Calculated properties

compound	symmetry	system	functional	remark	closest magnesium–nitrogen distance, charge state +4 [Å]	Mg off-site displacement, q = +4 [Å]	closest magnesium–nitrogen distance, charge state +3 [Å]	Mg off-site displacement, q = +3 [Å]	closest magnesium–nitrogen distance, charge state +2 [Å]	Mg off-site displacement, q = +2 [Å]
Si2CN4	Aea2	Mg on C's site	HSE06	this charge state isn't settled	2.12	2.95	2.11	2.85	2.09	2.79